Simulation summary

With DFT (LDA), we obtain for a two-dimensional α-type In2Se3 monolayer (uniform polarization reversal at fixed lattice) (remark: not checked against measurements; rough) a barrier out of a deeper well on the path of 56 meV per 5-atom cell.